DFT results

Sc2MnPdC (P4/mmm); r²SCAN; unscreened plasma energy of the conduction electrons: 3.75 eV; smallest principal Drude plasma energy ħω_p: 3.13 eV; lowest plasmon frequency: 8.63 eV; total solar absorptance of an opaque surface: 47 %; visible transmittance T_vis at a film thickness of 10 nm: 41 %; spectral width of the indefinite-permittivity range: 0.00 eV
Bi₆Ti₃TeO₁₈ (P1); r²SCAN; average net Bader charge per Bi atom: 2.00 e; average net Bader charge per Ti atom: 2.31 e; average net Bader charge per Te atom: 3.46 e; average net Bader charge per O atom: -1.24 e
Ca₂Ir₃Ga₅ (Ibam); r²SCAN; lightness (L*): 75; a* value: -2; CIE 1976 b* coordinate: 5; colour coordinate C* (CIELAB): 6
Zr3NbIn2 (Cmmm); r²SCAN; unscreened plasma energy of the conduction electrons: 2.09 eV; smallest principal Drude plasma energy ħω_p: 2.00 eV; lowest plasmon frequency: 14.71 eV; total solar absorptance of an opaque surface: 44 %; visible transmittance T_vis at a film thickness of 10 nm: 18 %; spectral width of the indefinite-permittivity range: 0.00 eV
La₄Ga₃Si (Pmm2); r²SCAN; mean atomic volume: 27.6 Å3/atom
Sr₂Au₃Ga₄Bi (P-4m2); r²SCAN; optical absorption per unit volume of a small spherical particle in water between 400 and 700 nm: 17 μm²/μm³; optical absorption per unit volume of a small spherical particle in water between 700 and 1350 nm: 4.7 μm²/μm³
Sc3O2F5 (Pnma); r²SCAN; hull distance: 3 meV per atom; energy of cohesion: 6.36 eV atom⁻¹; crystallographic density D_x: 4.06 g/cm^3
CuCrZrS₄ (Imma); r²SCAN; hull distance: 0.0 meV per atom; energy of cohesion: 4.80 eV atom⁻¹; crystallographic density D_x: 4.22 g/cm^3
La₄Pd₂Ga₅ (P2/m); r²SCAN; lanthanum 5d density of states at the Fermi energy per eV per lanthanum atom: 0.81; lanthanum 4f density of states at the Fermi energy per eV per lanthanum atom: 0.11; palladium 4d density of states at the Fermi energy per eV per palladium atom: 0.13; gallium 4s density of states at the Fermi energy per eV per gallium atom: 0.035; gallium 4p density of states at the Fermi energy per eV per gallium atom: 0.52
Ca₂RhGa₁₂ (P4/mmm); r²SCAN; 450 nm reflectance: 63 %; 550 nm reflectance: 61 %; 633 nm reflectance: 57 %; 650 nm reflectance: 56 %
LaCePd₆ (P4/mmm); r²SCAN; cerium 4f occupation number per atom: 1.0; occupied Ce 4f band centre relative to E_F: -1.36 eV; palladium 4d occupation number per atom: 9.2; occupied Pd 4d band centre relative to E_F: -3.03 eV
AgAl₈ (I4/mmm); r²SCAN; ε_2 at 3 eV excluding the intraband (Drude) term: 9.5; ε_2 at 5 eV excluding the intraband (Drude) term: 1.9
cadmium silicon diphosphide (CdSiP₂) (I-42d); r²SCAN; m_e* (DOS): 0.38 m0; conduction band effective density of states N_c at room temperature: 5.8e+18 per cm³; energy of the next conduction band above the lowest one: 0.65 eV; hole effective mass m_p*: 0.45 m0; hole density-of-states effective mass: 0.44 m0; effective valence band density of states (300 K): 7.3e+18 per cm³ [expt.: hole mass 0.7 m_e (chalcopyrite)]
LiUBrF₄ (C2/m); r2SCAN+U; mean atoms-in-molecules (AIM) basin volume for Li: 3.2 Å3; mean atoms-in-molecules (AIM) basin volume for U: 16.9 Å3; mean atoms-in-molecules (AIM) basin volume for Br: 37.0 Å3; mean atoms-in-molecules (AIM) basin volume for F: 16.4 Å3
Mn₂Zn₆Al (Fmmm); r²SCAN; heat of formation: -0.09 eV atom⁻¹
Sc₆MoSb₂ (P-62m); r²SCAN; lightness (L*): 74; a* value: 6; CIE 1976 b* coordinate: 3; colour coordinate C* (CIELAB): 7
Fe3N (C2221); r²SCAN; average net Bader charge per Fe atom: 0.50 e; average net Bader charge per N atom: -1.49 e
NbSn (Cmcm); r²SCAN; unscreened plasma energy of the conduction electrons: 2.80 eV; smallest principal Drude plasma energy ħω_p: 1.63 eV; lowest plasmon frequency: 17.48 eV; total solar absorptance of an opaque surface: 46 %; visible transmittance T_vis at a film thickness of 10 nm: 21 %; spectral width of the indefinite-permittivity range: 0.00 eV
Ca₃Ir₂Ga₄ (C2/m); r²SCAN; ε_2 at 0.5 eV excluding the intraband (Drude) term: 70; ε_2 at 0.75 eV excluding the intraband (Drude) term: 47; ε_2 at 1 eV excluding the intraband (Drude) term: 32; ε_2 at 1.25 eV excluding the intraband (Drude) term: 24; ε_2 at 1.5 eV excluding the intraband (Drude) term: 18; ε_2 at 2 eV excluding the intraband (Drude) term: 12
vacancy-ordered double perovskite rubidium hexachloropalladate(IV) (Fm-3m); r2SCAN+SOC; r2SCAN+SOC band gap: 1.32 eV
AgZn₂MnS₄ (I-42m); r²SCAN; heat of formation: -0.74 eV atom⁻¹
C3H4N4Na2O7 (C2/c); r2SCAN+rVV10; second-order elastic constant C11: 59.1 GPa; second-order elastic constant C12: 22.6 GPa; second-order elastic constant C13: 30.0 GPa; second-order elastic constant C22: 32.7 GPa; second-order elastic constant C23: 16.6 GPa; second-order elastic constant C33: 71.0 GPa
AcFeN₃ (C2/m); r2SCAN shifted to the HSE06 gap; calculated optical absorption onset relative to E_g: 0.04 eV; absorption threshold for vertical transitions at α = 10 μm⁻¹: 2.40 eV; direct absorption coefficient at 589 nm: 3.1 per μm; ideal PCE at 0.5 μm absorber thickness (direct transitions only): 21.0 %
FeRhAu₂ (P4mm); r²SCAN; optical absorption per unit volume of a small spherical particle in water between 400 and 700 nm: 15 μm²/μm³; optical absorption per unit volume of a small spherical particle in water between 700 and 1350 nm: 4.0 μm²/μm³